First-principles data

- OsAl in Pm-3m, Fe(Al) center, chemical-potential range limited by precipitation of the pure elements or by vacancies forming spontaneously, without other compounds as competing phases: r2SCAN (remark: not checked against measurements) Fe impurity formation energy in the Os-rich limit, referenced to bulk Fe 0.02 eV, Fe impurity formation energy in the Al-rich limit, referenced to bulk Fe 0.90 eV
- an extra Co atom in amorphous La2Hf2O7, charge 0, mean over cells' lowest sites: PBEsol on r²SCAN geometries (remark: not checked against measurements; a learned potential made the glass; the glass settled further in some cells) E_sol (ref. bulk Co) 2.23 eV, solution energy referenced to the isolated Co atom -3.59 eV
- Pd2Si (dipalladium silicide) in P-62m, Ru(Pd) center, most stable of the symmetry-inequivalent sites, chemical-potential limits from the pure elements or the onset of spontaneous vacancies, other compounds neglected: optB86b-vdW on r²SCAN geometries (remark: not checked against measurements) Ru impurity formation energy in the Pd-rich limit, referenced to bulk Ru 0.83 eV, Ru impurity formation energy in the Si-rich limit, referenced to bulk Ru -0.18 eV
- Ta2C (ditantalum carbide) in P-3m1, Hf(Ta) center, chemical-potential range limited by precipitation of the pure elements or by vacancies forming spontaneously, without other compounds as competing phases: RPBE on r²SCAN geometries (remark: not checked against measurements) Hf impurity formation energy in the Ta-rich limit, referenced to bulk Hf 0.04 eV, Hf impurity formation energy in the C-rich limit, referenced to bulk Hf -0.96 eV
- NbN (niobium(III) nitride) in P-6m2, Ga(Nb) center: RPBE on r²SCAN geometries (remark: not checked against measurements) dissolution energy of Ga with elemental bulk Ga and Nb as reference states 3.90 eV
- WC in P-6m2, P trapped at a vacancy of C, P next to 6 W and 8 C, including the vacancy's formation, P taken from PH3 with release of H2, removed C referred to the pure element: r²SCAN+rVV10 on rescaled r²SCAN geometries (remark: not checked against measurements) solution energy without ZPE correction 0.97 eV, energy of dissolution (r2SCAN ZPVE included) 0.83 eV
- Ti2AlC in P6_3/mmc, Re(Al) center: r2SCAN (remark: not checked against measurements) dissolution energy of Re with elemental bulk Re and Al as reference states 2.01 eV
- TaN in P-62m, In on Ta's site, the lowest of the inequivalent sites: r2SCAN (remark: not checked against measurements; may not be converged with the cell's size) dissolution energy of In with elemental bulk In and Ta as reference states 4.07 eV
- interstitial Ag in amorphous Zn2SiO4, charge +1, Fermi level at the gap centre, ⟨lowest-energy site⟩ averaged over the simulation cells: DD-PBE0 on r²SCAN geometries (remark: not checked against measurements; a learned potential made the glass; the glass settled further in some cells) solution energy referenced to the isolated Ag atom -2.37 eV
- Ti5Si3 (pentatitanium trisilicide) in P6_3/mcm, Be(Si) center: optB86b-vdW on r²SCAN geometries (remark: not checked against measurements) dissolution energy of Be with elemental bulk Be and Si as reference states 1.97 eV
- TiSi2 in Cmcm, In on Ti's site: r2SCAN (remark: not checked against measurements) dissolution energy of In with elemental bulk In and Ti as reference states 5.92 eV
- NiSi in Pnma, Nb on Si's site, rich limits set by the pure elements or spontaneous vacancies, ignoring other compounds: r2SCAN (remark: not checked against measurements) Nb impurity formation energy in the Ni-rich limit, referenced to bulk Nb 0.90 eV, Nb impurity formation energy in the Si-rich limit, referenced to bulk Nb 1.84 eV
- Ni3Si (trinickel silicide) in Pm-3m, helium trapped by the nickel vacancy, He in V_Ni (8 Ni, 4 Si nearby), solution energy with vacancy formation, μ_He = He gas, μ_Ni = elemental Ni: r²SCAN+rVV10 on rescaled r²SCAN geometries (remark: not checked against measurements) solution energy without ZPE correction 3.81 eV, energy of dissolution (r2SCAN ZPVE included) 3.91 eV
- Au in Fm-3m, interstitial C, most stable site, C next to 4 Au, C taken from diamond: r²SCAN+rVV10 on rescaled r²SCAN geometries (remark: the same calculation in r2SCAN missed its lab check on heats of solution) solution energy without ZPE correction 4.32 eV
- WN (tungsten mononitride) in Pm-3m, Pt(N) center: optB86b-vdW on r²SCAN geometries (remark: not checked against measurements) dissolution energy of Pt with bulk Pt and N2 as reference states 4.27 eV
- Nb4N3 in I4/mmm, Fe(Nb) center, most stable of the symmetry-inequivalent sites, chemical-potential limits from the pure elements or the onset of spontaneous vacancies, other compounds neglected: PBEsol on r²SCAN geometries (remark: not checked against measurements) Fe impurity formation energy in the Nb-rich limit, referenced to bulk Fe 2.37 eV, Fe impurity formation energy in the N-rich limit, referenced to bulk Fe 0.34 eV
- an extra Pt atom in amorphous Mo2C, relaxed from the largest voids, mean over sites: PBEsol on r²SCAN geometries (remark: not checked against measurements; a learned potential made the glass) E_sol (ref. bulk Pt) 0.63 eV
- interstitial Co in amorphous Al2SiO5, charge +3, Fermi level at the gap centre, ⟨lowest-energy site⟩ averaged over the simulation cells: HSE06 on r²SCAN geometries (remark: not checked against measurements; a learned potential made the glass; charge or spin leaves the guest in some cells; an electronic state is unsure) solution energy referenced to the isolated Co atom -0.39 eV
- NbSi2 (niobium disilicide) in P6_222, Re(Nb) center, chemical-potential range limited by precipitation of the pure elements or by vacancies forming spontaneously, without other compounds as competing phases: r2SCAN (remark: not checked against measurements) Re impurity formation energy in the Nb-rich limit, referenced to bulk Re 0.91 eV, Re impurity formation energy in the Si-rich limit, referenced to bulk Re -0.70 eV
- CuAl2 (copper dialuminide) in I4/mcm, Sb(Al) center: r2SCAN (remark: not checked against measurements) dissolution energy of Sb with elemental bulk Sb and Al as reference states 0.96 eV
- ZrSi2 (zirconium disilicide) in Cmcm, B(i) center, ground-state configuration, B kicks out Si and occupies its site, 3 Si neighbours, host Si off lattice sites, B supplied by B2H6 with H2 evolved: r²SCAN+rVV10 on rescaled r²SCAN geometries (remark: not checked against measurements) solution energy without ZPE correction 2.47 eV, energy of dissolution (r2SCAN ZPVE included) 2.11 eV
- MgSiO3 in the amorphous state, one Ne atom, energetically preferred site in one glass model, centered 2.7 Å from the nearest atom of the unperturbed network, closest approach Ne–O at 2.83 Å: r²SCAN+rVV10 (remark: not checked against measurements; a learned potential made the glass; bonds of the glass change; counted from a lower form of the glass) E_sol (vs. free gas, < 0 if bound) -0.14 eV, zero-point correction to the dissolution energy 0.01 eV
- amorphous HfAl2O5, one Ne atom, at one cell's lowest site, centred 2.25 Å from the nearest atom of the undisturbed glass, closest contact Ne to O 2.41 Å: PBE0-D3(BJ) on r²SCAN+rVV10 geometries (remark: not checked against measurements; a learned potential made the glass) E_sol (vs. free gas, < 0 if bound) 0.67 eV
- Ta4N5 in I4/m, Zn on Ta's site: RPBE on r²SCAN geometries (remark: not checked against measurements) dissolution energy of Zn with elemental bulk Zn and Ta as reference states 2.79 eV
- Mo3Al in Pm-3n, Cd(Al) center, chemical-potential range limited by precipitation of the pure elements or by vacancies forming spontaneously, without other compounds as competing phases: optB86b-vdW on r²SCAN geometries (remark: not checked against measurements) Cd impurity formation energy in the Mo-rich limit, referenced to bulk Cd 1.30 eV, Cd impurity formation energy in the Al-rich limit, referenced to bulk Cd 2.21 eV
- VN (vanadium(III) nitride) in P-6m2, Ni(i) center: optB86b-vdW on r²SCAN geometries (remark: not checked against measurements) dissolution energy of Ni, referenced to bulk Ni 7.31 eV
- interstitial Ru in amorphous GeO2, charge +3, Fermi level at the gap centre, ⟨lowest-energy site⟩ averaged over the simulation cells: HSE06 on r²SCAN geometries (remark: not checked against measurements; a learned potential made the glass) solution energy referenced to the isolated Ru atom -2.43 eV
- ZrB2 in P6/mmm, Bi on B's site: r2SCAN (remark: not checked against measurements; may not be converged with the cell's size) dissolution energy of Bi with elemental bulk Bi and B as reference states 10.03 eV
- RhSi (rhodium monosilicide) in Pnma, Nb(Rh) center, chemical-potential range limited by precipitation of the pure elements or by vacancies forming spontaneously, without other compounds as competing phases: optB86b-vdW on r²SCAN geometries (remark: not checked against measurements; may not be converged with the cell's size) Nb impurity formation energy in the Rh-rich limit, referenced to bulk Nb 1.83 eV, Nb impurity formation energy in the Si-rich limit, referenced to bulk Nb 0.26 eV
- an extra W atom in amorphous SiO2, charge +3, Fermi level at mid-gap, mean over cells' lowest sites: PBEsol on r²SCAN geometries (remark: not checked against measurements; a learned potential made the glass) E_sol (ref. bulk W) 9.56 eV, solution energy referenced to the isolated W atom 0.42 eV
- NbAl3 (niobium trialuminide) in I4/mmm, nitrogen trapped by the aluminum vacancy, energetically most favorable Al site, N adjacent to 3 Al and 2 Nb, including the cost of creating the vacancy, relative to gas-phase N2 and elemental Al: RPBE on rescaled r²SCAN geometries (remark: not checked against measurements) solution energy without ZPE correction 1.92 eV, energy of dissolution (r2SCAN ZPVE included) 1.94 eV
- an extra Be atom in amorphous Ta50N32O18, relaxed from the largest voids, mean over sites: RPBE on r²SCAN geometries (remark: not checked against measurements; a learned potential made the glass) E_sol (ref. bulk Be) -0.56 eV